HSE06 (partly with r2SCAN force constants) + T-matrix and Boltzmann transport gives Mn at the C position in 4H-carborundum (4H, C(k) site, q = +2, 3 unpaired electrons, off-center Mn resembling an interstitial-vacancy pair, phonon-carrier scattering neglected, defect concentration 1×10²⁰ cm⁻³) (remark: the same calculation in r2SCAN missed its lab check on dopants that give free carriers; the defect's scattering is probably a little low; leaves out scattering by the defect's spin or reorientation; from a small supercell, whose images affect the defect strongly) a lattice thermal conductivity at 300 K (perpendicular to c) of 155 W/(m K) and a lattice thermal conductivity at 300 K (along c) of 143 W/(m K).